NbSi23O48 (P1) / HSE06 hybrid DFT / theoretical band gap: 2.78 eV
Li2HgSnTe4 (I-42m), (100) surface / r²SCAN+rVV10 (remark: perhaps lowered by a distortion) / surface energy: 0.40 J/m²
CoGeAs (P2<sub>1</sub>/c, No. 14) / r2SCAN meta-GGA / formation energy: -0.12 eV per atom
Ag<sub>2</sub>GeS<sub>3</sub>(010) surface (Cmc2<sub>1</sub>, No. 36) / r2SCAN meta-GGA / surface energy: 0.28 J/m²
ordered Zr<sub>0.8</sub>Ti<sub>0.2</sub>N (C2/m, No. 12) / r2SCAN meta-GGA / formation energy: -1.91 eV per atom
AlLa<sub>3</sub>Ge (Pmc2<sub>1</sub>, No. 26) / r2SCAN meta-GGA / volume: 30.1 Å³ per atom
GeI<sub>2</sub>F<sub>2</sub> (C2/c, No. 15) / r²SCAN+rVV10 / bulk modulus: 10 GPa
InPdSc<sub>2</sub>(110) surface (Fm-3m, No. 225) / r2SCAN meta-GGA / work function: 3.80 eV
SnAg<sub>2</sub>Se<sub>3</sub> (Cc, No. 9) / r²SCAN+rVV10 / shear modulus: 11 GPa / Young's modulus: 29 GPa
AlCsTe<sub>2</sub>(100) surface (I4/mcm, No. 140) / r²SCAN+rVV10 / surface energy: 0.29 J/m²
Sn<sub>6</sub>PdSr<sub>2</sub>(11-21) surface (P-3m1, No. 164) / r2SCAN meta-GGA / work function: 3.60 eV
Ta<sub>7</sub>CrZn<sub>8</sub>O<sub>28</sub> (P1, No. 1) / r2SCAN meta-GGA (remark: the magnetic order is undecided) / magnetic moment: 0.02 μB per atom
In<sub>7</sub>GeV<sub>8</sub>O<sub>28</sub> (P1, No. 1) / r²SCAN+U / density: 4.95 g/cm³ / energy above competing phases: 56 meV/atom
InZnON (Pca2<sub>1</sub>, No. 29) / r²SCAN+rVV10 / theoretical band gap: 0.49 eV
double perovskite WCaSr<sub>2</sub>O<sub>6</sub> (P2<sub>1</sub>/c, No. 14) / r2SCAN meta-GGA / bulk modulus: 127 GPa
Pb<sub>2</sub>Na<sub>2</sub>S<sub>3</sub> (R-3m, No. 166) / r²SCAN+rVV10 / volume: 24.6 Å³ per atom
V<sub>2</sub>MnAg<sub>2</sub>BaO<sub>8</sub> (P-3, No. 147) / r²SCAN+U / formation energy: -2.14 eV per atom
Y5HfRh6 (Immm) / r2SCAN meta-GGA / volume: 19.5 Å³ per atom
Sc<sub>3</sub>ThAs<sub>4</sub> (Cmmm, No. 65) / r²SCAN+rVV10 / theoretical band gap: 0.00 eV
Bi<sub>16</sub>GeO<sub>40</sub>S<sub>7</sub>(001) surface (P1, No. 1) / r2SCAN meta-GGA (remark: may be polar) / surface energy: 0.53 J/m²
PbTeSe<sub>3</sub> (Pnma, No. 62) / r²SCAN+rVV10 / theoretical band gap: 0.92 eV
VAl<sub>15</sub>Y<sub>16</sub>O<sub>48</sub>(11-1) surface (P-1, No. 2) / r2SCAN meta-GGA / surface energy: 1.66 J/m²
SnHPO<sub>4</sub> (tin(II) hydrogen phosphate) (P2<sub>1</sub>/c, No. 14), (011) face / r²SCAN+rVV10 / surface energy: 0.33 J/m²
Ta2ZnGa5 (P-4m2) / r2SCAN meta-GGA (remark: −1.06 eV on another face) / adsorption energy of N by r2SCAN: -1.35 eV
Te4O9 (R-3) / the study of doping limits (r²SCAN+rVV10, against HSE06's band edges) / n-type doping limit below the conduction-band bottom: 0.47 eV / p-type doping limit above the valence-band top: 1.02 eV
Cr<sub>7</sub>Ca<sub>8</sub>SbF<sub>40</sub> (P-1, No. 2) / r²SCAN+U / formation energy: -3.49 eV per atom
RhSr<sub>2</sub>O<sub>3</sub> (Immm, No. 71) / r2SCAN meta-GGA / density: 6.02 g/cm³ / energy above competing phases: 14 meV/atom / cohesive energy: 5.20 eV/atom
HfGeTe3 (Pnma) / HSE06 hybrid DFT / magnetic moment: 0.00 μB per atom
Ag<sub>2</sub>Pd<sub>6</sub>S (Cmmm, No. 65) / HSE06 hybrid DFT / magnetic moment: 0.00 μB per atom
Rb2MnF4 (I4/mmm) / r²SCAN+U / shear modulus: 19 GPa / Young's modulus: 51 GPa
Cd<sub>11</sub>HgMg<sub>4</sub>Te<sub>16</sub> (I-42m, No. 121) / HSEsol / volume: 33.9 Å³ per atom
Al<sub>2</sub>NiGd(021) surface (Cmcm, No. 63) / r2SCAN meta-GGA / work function: 3.44 eV